Calculated properties

transition-state theory with Eckart tunneling on CCSD(T)//ωB97X-D3(BJ) run on gas-phase reaction Al(CH3)(OH)Cl + H2O → Al(OH)2Cl + CH4 (remark: the same calculation in ωB97M-V missed its lab check on rates) finished: common logarithm of the high-pressure limiting rate coefficient in cm³ molecule⁻¹ s⁻¹ at 100 °C = -13.9, common logarithm of the high-pressure limiting rate coefficient in cm³ molecule⁻¹ s⁻¹ at 200 °C = -13.8, common logarithm of the high-pressure limiting rate coefficient in cm³ molecule⁻¹ s⁻¹ at 300 °C = -13.7, common logarithm of the high-pressure limiting rate coefficient in cm³ molecule⁻¹ s⁻¹ at 400 °C = -13.6
transition-state theory with Eckart tunneling on PBE0-D3(BJ)//ωB97X-D3(BJ) run on the gas-phase ligand exchange Cu(P(CH3)3)(acac) + SiH3N(CH3)2 → Cu(N(CH3)2)(P(CH3)3) + SiH3OC(CH3)(CHC(CH3)(O)), acac: acetylacetonate (remark: not checked against measurements; in ωB97M-V at 300 °C it's limited by the products' separation, so only an upper bound) finished: common logarithm of the high-pressure limiting rate coefficient in cm³ molecule⁻¹ s⁻¹ at 100 °C = -26.2, common logarithm of the high-pressure limiting rate coefficient in cm³ molecule⁻¹ s⁻¹ at 200 °C = -22.6, common logarithm of the high-pressure limiting rate coefficient in cm³ molecule⁻¹ s⁻¹ at 300 °C = -20.3, common logarithm of the high-pressure limiting rate coefficient in cm³ molecule⁻¹ s⁻¹ at 400 °C = -19.0